Crystal & Case & Functional & Intrinsic atomic orbital charge on Mo [e] & Intrinsic atomic orbital charge on the H3SiO4 ligand [e] & Mean intrinsic atomic orbital charge per water ligand [e] & Intrinsic atomic orbital charge on the most positive H [e] & Spin population on Mo \\
\hline
[Mo(H3SiO4)(H2O)5]2+ (solvent: water) & octahedral, quartet, ligand bound by 1 O, protonated at O ×3; ligand, in any protonation state: silicate & ωB97M-V/SMD//B3LYP-D4 with no outer waters & 1.54 & -0.48 & 0.19 & 0.449 & 2.84 \\